Simulation summary

silicon-I, Pt at a substitutional site next to B at a substitutional site, charge 0, spin 1/2, about C3v symmetry, nucleus: Si with 4 Si at 2.36 to 2.37 Å, 5.77 Å from the atom with the most spin, mean of 3 alike | PBEsol on HSE06 geometries | Voronoi spin population of the atom: 0.011 electrons
clean Si-Co-Si trilayer-terminated CoSi2(111), C atom (bonded to 3 H and O) of intact adsorbed SiMe3(OMe), adsorbate coverage of 0.91 per nm² | r2SCAN ΔSCF on r2SCAN+rVV10 geometries (remark: its lab check passed, but had no case like this) | C 1s binding energy (referenced to the Fermi level, calibrated to one measured line): 286.37 eV
amorphous InGaZnO4, In atom (with a share of the trapped electrons; neighbours O at 2.11, 2.12, 2.19 and 2.36 Å; nearest metal In at 3.07 Å; 1.75 Å from the defect) at an O vacancy (charge 0; the missing O was bonded to 3 In and 1 Ga; nearest metals In at 1.8 Å, In at 2.0 Å, In at 2.2 Å, Ga at 2.4 Å and Ga at 3.3 Å) | HSE06 on r2SCAN geometries (remark: such values missed their lab check, which had only other elements; a learned potential made the glass) | QCC C_Q for In-115: -153 MHz | asymmetry parameter of the nuclear quadrupole interaction: 0.26
intermediate of the gas-phase reaction Si(OCH3)3(CH2CH2CH3) + Si(NH2)4 → Si(NH2)(OCH3)2(CH2CH2CH3) + Si(NH2)3(OCH3), singlet, with both the old and the new bonds; second reactant: a molecular model of an amino group; surface modeled: silicon nitride | ωB97X-D3(BJ) | distance between the Si and O atoms that become bonded in the reaction: 1.95 Å | Mayer bond order of the Si–O bond formed in the reaction: 0.52
amorphous In-Zn-O with In:Zn = 1:3, O atom (bonded to 3 In and 1 Zn at 2.04 to 2.26 Å), defect-free, melt-quenched sample 4 | r²SCAN (remark: such values missed their lab check; a learned potential made the glass) | ¹⁷O C_Q: 2.50 MHz | asymmetry parameter of the nuclear quadrupole interaction: 0.62
T1-pentamolybdenum trisilicide, after r2SCAN structural relaxation | LAK | average Fermi velocity: 3.97 ×10⁵ m/s
the gas-phase ion-pair formation e⁻ + PCl2(OEt) → PCl2⁻ + OEt⁺ (rearranged) + e⁻ | B2GP-PLYP-D3(BJ)//ωB97X-D3(BJ) (remark: not checked against measurements) | thermodynamic threshold (T = 0 K): 8.49 eV
the reaction NH2* + O* → NH* + OH* on Si-terminated PtSi(011) (axes b < a < c) | harmonic transition-state theory on optB88-vdW//rev-vdW-DF2 (remark: the same calculation in rev-vdW-DF2 missed its lab check on barriers; the surface itself rearranges) | log10 of the forward rate constant in site⁻¹ s⁻¹ at 200 °C and unit coverages: 8.2 | log10 of the forward rate constant in site⁻¹ s⁻¹ at 300 °C and unit coverages: 8.9 | log10 of the forward rate constant in site⁻¹ s⁻¹ at 400 °C and unit coverages: 9.5 | 300 °C reverse rate constant per site at unit coverages, log10(k/s⁻¹): 11.8
splitting of CoH(PF3)* into CoH* + PF3* on the mixed cobalt/silicon-terminated CoSi(100) surface | optB88-vdW//rev-vdW-DF2 (remark: the same calculation in rev-vdW-DF2 missed its lab check; no saddle, as the path falls straight to the products) | forward barrier on the proposed reaction coordinate, measured from the adsorbed reactant: 0.04 eV
wurtzite AlN with Zn on 16.7% of the cation sites and Si on 16.7% of the cation sites, stress-free, one quasi-random Al32Zn8Si8N48 cell | GGA-PBEsol (remark: the same calculation in r2SCAN+rVV10 missed its lab check) | electronic dielectric constant in the basal plane: 4.86 | electronic dielectric constant along [0001]: 5.09
wurtzite GaN alloyed with Gd at 25% of the cation sites, zero stress, single Ga36Gd12N48 SQS, homogeneous polarization switching via the nonpolar h-BN-like phase | r²SCAN (remark: the same calculation in r2SCAN+rVV10 missed its lab check; real films switch at far lower fields) | intrinsic switching field from the maximum slope of the energy path, forward: 28.2 MV/cm | intrinsic switching field from the maximum slope of the energy path, backward: 26.3 MV/cm
a Si dangling bond (backed by two Si and one Ge) near the interface of HfO2/SiO2 on Si0.75Ge0.25(001) strained to Si, 0.4 Å into the Si0.75Ge0.25 from interface 1, the upper (001) face of Si0.75Ge0.25 against SiO2, total charge 0, reaction: among the atoms of Si• + HF, a step that breaks Ge-Si, Hf-F and O-H and forms Si-F and Si-H | HSE06 + transition-state theory with a kT/h prefactor (remark: one path at one site in one model; a more direct path may be much lower; not checked against measurements) | order of magnitude, log10(k/s⁻¹), of the forward rate with zero-point vibrational energy correction at 125 °C: -22.4 | order of magnitude, log10(k/s⁻¹), of the forward rate with zero-point vibrational energy correction at 400 °C: -7.7 | log10 kr (s⁻¹, ZPE-corrected, T = 125 °C): -12.0 | log10 kr (s⁻¹, ZPE-corrected, T = 400 °C): -1.6